Calculated properties

With r²SCAN, we obtain for the NiRh4Al3(100) surface [P4/mmm] (outermost layer Rh2Al2, subsurface NiRh2Al) a vacuum work function of 4.85 eV.

With r2SCAN+rVV10, we obtain for the neutral Gd vacancy in gadolinium oxybromide [P4/nmm] (Gd-rich) a defect formation energy (no ionic relaxation) of 14.41 eV and a Δμ_tot of 6 μ_B.

Calculations on the complex formed by La at the Hf position and La at the Hf position in ordered Hf0.5Zr0.5O2 [Pc] (an ordered alloy) with HSE06 (remark: the host may rearrange around La_Hf–La_Hf(+2); La_Hf–La_Hf can rearrange into a lower defect) yield a metastable (2+/+) defect level above the top of the valence band of 0.54 eV and a metastable (2+/+) defect level below the bottom of the conduction band of 5.04 eV.

Calculations on the complex formed by the C vacancy and Cl at the C position in 4H-silicon carbide [P6_3mc] with HSE06 (remark: Cl_C–v_C(+5) may not be converged; Cl_C–v_C(+4) may not be converged) yield a (5+/4+) defect level above the top of the valence band of 0.02 eV and a (5+/4+) defect level below the bottom of the conduction band of 3.12 eV.